When a Pb_Bi center in BiCu₂TlCl₆ (R-3, #148) (1 out of 4) is calculated with PBEsol, the net magnetic moment of the simulation cell (spin only) is 0.999 Bohr magnetons and the maximum spin magnetic moment on a single atom is 0.102 Bohr magnetons.

When a Gd_Ti center in anatase (TiO₂) (1 out of 10) is calculated with OFR2, the net magnetic moment of the simulation cell (spin only) is 6 Bohr magnetons and the maximum spin magnetic moment on a single atom is 6.583 Bohr magnetons.

When Ni substituting for Zn in chalcopyrite ZnSnP2 (I-42d) (1 in 8) is calculated with r2SCAN (remark: doubtful: the moment doesn't fit the electron count, so bands are partly filled on this k-mesh), the net magnetic moment of the simulation cell (spin only) is 1.19 Bohr magnetons and the maximum spin magnetic moment on a single atom is 0.654 Bohr magnetons.

When a neutral Cl_S center in K₂SCl₆ (Fm-3m, #225) (cell size N_atoms = 36) is calculated with r2SCAN, the net magnetic moment of the simulation cell (spin only) is 0.999 Bohr magnetons and the maximum spin magnetic moment on a single atom is 0.301 Bohr magnetons.

When a neutral V_As center (site 3 of 8) in ordered Ga₀.₃₇₅Al₀.₆₂₅As (Pm, #6) (cell size N_atoms = 32) is calculated with HSE06 (remark: doubtful), the net magnetic moment of the simulation cell (spin only) is 0.500 Bohr magnetons and the maximum spin magnetic moment on a single atom is 0.072 Bohr magnetons.

We ran r²SCAN+D3(BJ) on Sc substituting for Po in PoSbBr (P3m1) (1 in 9) and found that its net magnetic moment of the simulation cell (spin only) is 1 Bohr magnetons and its maximum spin magnetic moment on a single atom is 0.145 Bohr magnetons.

When a neutral Vac_O center (site 3 of 8) in VTi₂HfO₈ (Cm, #8) (cell size N_atoms = 36) is calculated with r²SCAN+D3(BJ), the net magnetic moment of the simulation cell (spin only) is 5 Bohr magnetons and the maximum spin magnetic moment on a single atom is 1.423 Bohr magnetons.

We ran HSE06 on a neutral V_Co center in CoIr₂Mn (P4/mmm, #123) (cell size N_atoms = 32) and found that its net magnetic moment of the simulation cell (spin only) is 42.99 Bohr magnetons and its maximum spin magnetic moment on a single atom is 3.928 Bohr magnetons.

We ran r2SCAN on Ag substituting for Mn in Li2MnSnSe4 (I-4) (1 in 4) (remark: doubtful: the moment doesn't fit the electron count, so bands are partly filled on this k-mesh) and found that its net magnetic moment of the simulation cell (spin only) is 4.592 Bohr magnetons and its maximum spin magnetic moment on a single atom is 4.412 Bohr magnetons.

We ran B3PW91 on a Li_Zn center (site 3 of 3) in ordered Mg₀.₂₅Zn₀.₇₅S₀.₇₅Te₀.₂₅ (Pm, #6) (doped with 8.33% lithium) (remark: doubtful) and found that its net magnetic moment of the simulation cell (spin only) is 0.000 Bohr magnetons and its maximum spin magnetic moment on a single atom is 0.000 Bohr magnetons.

We ran r²SCAN+D3(BJ) on a neutral As interstitial in AsS (P212121) (32-atom cell) and found that its net magnetic moment of the simulation cell (spin only) is 1 Bohr magnetons and its maximum spin magnetic moment on a single atom is 0.239 Bohr magnetons.

When a neutral V_Ge center (site 2 of 2) in ordered Zr₀.₅Ti₀.₅GeO₄ (P2, #3) (cell size N_atoms = 24) is calculated with TASK, the net magnetic moment of the simulation cell (spin only) is 4 Bohr magnetons and the maximum spin magnetic moment on a single atom is 0.529 Bohr magnetons.

We ran vdW-DF-cx on an I_Se center (site 1 of 3) in Sn₄ZrS₇Se₃ (P3m1, #156) (1 out of 9) (remark: doubtful) and found that its net magnetic moment of the simulation cell (spin only) is 0.000 Bohr magnetons and its maximum spin magnetic moment on a single atom is 0.000 Bohr magnetons.

When a Pb_Al center (site 1 of 5) in ordered AlP₀.₂Sb₀.₈ (R3m, #160) (1 out of 20) is calculated with AM05 (remark: doubtful: the moment doesn't fit the electron count, so bands are partly filled on this k-mesh), the net magnetic moment of the simulation cell (spin only) is 0.517 Bohr magnetons and the maximum spin magnetic moment on a single atom is 0.066 Bohr magnetons.

When an Au_Si center in pyrite-type SiN₂ (1 out of 8) is calculated with r²SCAN+SOC, the net magnetic moment of the simulation cell (spin only) is 0.992 Bohr magnetons, the maximum spin magnetic moment on a single atom is 0.353 Bohr magnetons and the largest single-atom μ_orb (magnitude) is 0.038 Bohr magnetons.

When a neutral Mg-on-Si antisite in Mg2Si (Fm-3m) (48-atom cell) is calculated with r2SCAN (remark: doubtful: the moment doesn't fit the electron count, so bands are partly filled on this k-mesh), the net magnetic moment of the simulation cell (spin only) is 0.888 Bohr magnetons and the maximum spin magnetic moment on a single atom is 0.038 Bohr magnetons.

We ran PBEsol on an In_Pt center in L12 PtFe₃ (1 out of 8) (remark: doubtful) and found that its net magnetic moment of the simulation cell (spin only) is 62.83 Bohr magnetons.

When a neutral Cu vacancy in Li5CuO4 (C2/m) (40-atom cell) is calculated with r2SCAN, the net magnetic moment of the simulation cell (spin only) is 3 Bohr magnetons and the maximum spin magnetic moment on a single atom is 0.628 Bohr magnetons.

When a Rh_Ge center in cubic In₂Ge₂O₇ (1 out of 8) is calculated with r²SCAN+D3(BJ)-ATM, the net magnetic moment of the simulation cell (spin only) is 1 Bohr magnetons and the maximum spin magnetic moment on a single atom is 0.600 Bohr magnetons.

We ran HSE06 on a neutral V_O center (site 3 of 3) in TaNaO₃ (Cmcm, #63) (cell size N_atoms = 40) (remark: doubtful) and found that its net magnetic moment of the simulation cell (spin only) is 2 Bohr magnetons.

When a Sr_Na center in double perovskite WLaMgNaO₆ (C2/m, #12) (1 out of 4) is calculated with PBEsol (remark: doubtful: the moment doesn't fit the electron count, so bands are partly filled on this k-mesh), the net magnetic moment of the simulation cell (spin only) is 0.642 Bohr magnetons and the maximum spin magnetic moment on a single atom is 0.080 Bohr magnetons.

We ran r²SCAN+rVV10 on a neutral Ge vacancy in Cu2MnGeS4 (Pmn21) (32-atom cell) and found that its net magnetic moment of the simulation cell (spin only) is 16 Bohr magnetons and its maximum spin magnetic moment on a single atom is 4.102 Bohr magnetons.

When a neutral Cᵢ center in Ni₇Co (P-6m2, #187) (cell size N_atoms = 24) is calculated with r²SCAN+rVV10 (remark: doubtful), the net magnetic moment of the simulation cell (spin only) is 17.97 Bohr magnetons.

When a Pt_Ta center in wolframite TaInO₄ (P2/c, #13) (doped with 25% platinum) is calculated with AM05, the net magnetic moment of the simulation cell (spin only) is 1 Bohr magnetons and the maximum spin magnetic moment on a single atom is 0.344 Bohr magnetons.